First-principles data

* layered hexagonal (held flat) AlN with Mg on 16.7% of the cation sites and Zr on 16.7% of the cation sites, clamped to the wurtzite phase's (0001) plane at +1% biaxial strain, one quasi-random Al32Mg8Zr8N48 cell: r2SCAN meta-GGA (remark: not checked against measurements) relative energy with respect to the wurtzite film 202.5 meV per formula unit
* layered hexagonal (held flat) AlN with Ca on 8.33% of the cation sites and Ti on 8.33% of the cation sites, clamped to the wurtzite phase's (0001) plane at +3% biaxial strain, one quasi-random Al40Ca4Ti4N48 cell: DFT (PBEsol) (remark: not checked against measurements) relative energy with respect to the wurtzite film 136.3 meV per formula unit
* layered hexagonal (held flat) AlN with Mg on 8.33% of the cation sites and Si on 8.33% of the cation sites, clamped to the wurtzite phase's (0001) plane at +2% biaxial strain, one quasi-random Al40Mg4Si4N48 cell: HSE06 on r²SCAN+rVV10 geometries (remark: not checked against measurements) relative energy with respect to the wurtzite film 274.5 meV per formula unit
* planar-constrained hexagonal h-GaN with 16.7% of the cations replaced by Mg and 16.7% by Hf, clamped to the wurtzite phase's (0001) plane at -2% biaxial strain, one quasi-random Ga32Mg8Hf8N48 cell: r²SCAN+rVV10 (remark: not checked against measurements) relative energy with respect to the wurtzite film 462.5 meV per formula unit
* planar-constrained hexagonal h-GaN with 16.7% of the cations replaced by Mg and 16.7% by Zr, clamped to the wurtzite phase's (0001) plane at 0% biaxial strain, one quasi-random Ga32Mg8Zr8N48 cell: DFT (PBEsol) (remark: not checked against measurements) relative energy with respect to the wurtzite film 314.1 meV per formula unit
* planar-constrained hexagonal h-AlN with 8.33% of the cations replaced by Zn and 8.33% by Hf, clamped to the wurtzite phase's (0001) plane at 0% biaxial strain, one quasi-random Al40Zn4Hf4N48 cell: HSE06 on r²SCAN+rVV10 geometries (remark: not checked against measurements) relative energy with respect to the wurtzite film 357.8 meV per formula unit
* layered hexagonal (held flat) GaN with Mg on 16.7% of the cation sites and Si on 16.7% of the cation sites, clamped to the wurtzite phase's (0001) plane at -2% biaxial strain, one quasi-random Ga32Mg8Si8N48 cell: r²SCAN+rVV10 (remark: not checked against measurements) relative energy with respect to the wurtzite film 620.7 meV per formula unit
* ZnO in the flat-layer P6_3/mmc-type hexagonal structure (planarity imposed), 25% of cation sites occupied by Ca, clamped to the wurtzite phase's (0001) plane at +3% biaxial strain, one quasi-random Zn36Ca12O48 cell: HSE06 on r²SCAN+rVV10 geometries (remark: not checked against measurements) relative energy with respect to the wurtzite film 91.9 meV per formula unit
* layered hexagonal (held flat) Al0.67Sc0.33N with Y on 16.7% of the cation sites, clamped to the wurtzite phase's (0001) plane at -1% biaxial strain, one quasi-random Al24Sc16Y8N48 cell: r2SCAN meta-GGA (remark: not checked against measurements) relative energy with respect to the wurtzite film 239.1 meV per formula unit
* layered hexagonal (held flat) ZnO with Ca on 8.33% of the cation sites, clamped to the wurtzite phase's (0001) plane at -1% biaxial strain, one quasi-random Zn44Ca4O48 cell: r²SCAN+rVV10 (remark: not checked against measurements) relative energy with respect to the wurtzite film 262.8 meV per formula unit
* layered hexagonal Al0.75Sc0.25N kept flat, O substituting on 6.25% of the anion sites, with vacancies on 2.08% of the cation sites compensating, clamped to the wurtzite phase's (0001) plane at -3% biaxial strain, one quasi-random Al35Sc12N45O3 cell: r2SCAN meta-GGA (remark: not checked against measurements) relative energy with respect to the wurtzite film 512.2 meV per formula unit
* planar-constrained hexagonal h-GaN with 16.7% of the cations replaced by Zn and 16.7% by Zr, clamped to the wurtzite phase's (0001) plane at 0% biaxial strain, one quasi-random Ga32Zn8Zr8N48 cell: r²SCAN+rVV10 (remark: not checked against measurements) relative energy with respect to the wurtzite film 362.7 meV per formula unit
* planar-constrained hexagonal h-AlN with 16.7% of the cations replaced by Mg and 16.7% by Hf, clamped to the wurtzite phase's (0001) plane at +3% biaxial strain, one quasi-random Al32Mg8Hf8N48 cell: r2SCAN meta-GGA (remark: not checked against measurements) relative energy with respect to the wurtzite film 93.1 meV per formula unit
* layered hexagonal (held flat) ZnO with Be on 25% of the cation sites, clamped to the wurtzite phase's (0001) plane at -2% biaxial strain, one quasi-random Zn36Be12O48 cell: DFT-LDA (remark: not checked against measurements) relative energy with respect to the wurtzite film 311.4 meV per formula unit
* ZnO in the flat-layer P6_3/mmc-type hexagonal structure (planarity imposed), 8.33% of cation sites occupied by Cd, clamped to the wurtzite phase's (0001) plane at -3% biaxial strain, one quasi-random Zn44Cd4O48 cell: DFT-LDA (remark: not checked against measurements) relative energy with respect to the wurtzite film 366.7 meV per formula unit